Calculated properties

Task: estimate the DFT (PBE) result for a neutral O vacancy (next to 1 Ge and 2 Sn) in Sn2SiGeO8 (Immm) (24-atom cell).
Answer: calculated gap between filled and empty levels 0.423 eV